Simulation summary

When TiIn2F6 (space group No. 12) is calculated with DFT-PBEsol, the calculated widest gap near the Fermi level is 1.473 eV and the calculated gap between filled and empty levels is 1.473 eV.
We ran PET-OMat-S (machine-learned potential) on a neutral B interstitial in BaSi6 (space group Cmcm) (28-atom cell, Si-rich) and found that its formation energy is 1.6 eV.
When neutral gold on the arsenic site (Au_As) in Au3K3As2 (space group No. 166) (32 atoms per supercell, pure elements as reference) is calculated with DFT-PBEsol, the formation energy is 1.7 eV.
When Ni6Ga8Al (space group R-3) is calculated with HLE17, the density of states within about 0.4 eV of the Fermi level is 0.275 states/eV per atom.
We ran HISS on a (001) film of Al2CoHf (film thickness ~13 Å, plane indexed on the ordered lattice, Sn replacing the outermost Al atoms) and found that its calculated band gap is 0.0 eV.
We ran hybrid DFT (HSE06) on neutral carbon at an interstitial site (C_i) in Fe13Si3 (space group No. 221) (Fe-rich limit, 32-atom supercell) (remark: doubtful: it includes the strain energy of another functional's geometry) and found that its formation energy is 3.2 eV.
When the (001) Pb2HgBr4 surface (space group No. 12) (21.7 Å thick) is calculated with DFT-PBEsol, the ionization energy is 6.4 eV.
When ruthenium substituting for gallium (Ru_Ga) in ordered In0.25Ga0.25Al0.5P (space group No. 25) (1-in-4 replacement) is calculated with DFT (r2SCAN), the calculated widest gap near the Fermi level is 0.436 eV and the calculated gap between filled and empty levels is 0.127 eV.
When lithium substituting for germanium (Li_Ge) in GeSe2 (space group No. 122) (1-in-10 replacement) is calculated with hybrid DFT (HSE06) (remark: doubtful: it includes the strain energy of another functional's geometry), the substitution energy is 2.2 eV.
We ran r2SCAN+D3(BJ)-ATM on bismuth substituting for cadmium (Bi_Cd) in stannite-type SnCdCu2Te4 (1-in-4 replacement) and found that its calculated gap between filled and empty levels is 0.000 eV.
We ran DFT (r2SCAN) on the (100) surface of Hg2SeTe (space group P-4m2) (15.7 Å film) and found that its electron affinity is 4.9 eV.
We ran DFT-PBEsol on the (101) surface of MnCo3Al2 (space group P4/mmm) (5.4 Å film) and found that its magnetic moment is 0.8 μB per atom.
We ran BLYP on MgZnAg4Si2S8 (space group Amm2) and found that its electron effective mass is 0.22 electron masses.
We ran MGGAC on the (10-10) Al2InP2As surface (space group No. 186) (6.9 Å thick) and found that its ionization energy is 5.5 eV.
When the (010) Ga2ZnBa8 surface (space group No. 12) (8.6 Å thick) is calculated with DFT (r2SCAN), the density of states within about 0.2 eV of the Fermi level is 1.307 states/eV per atom.
When a neutral vacancy on the germanium sublattice (V_Ge) in Rh3La2Ge (space group No. 166) (24 atoms per supercell, pure elements as reference) is calculated with hybrid DFT (HSE06) (remark: doubtful: it includes the strain energy of another functional's geometry), the formation energy is 3.2 eV.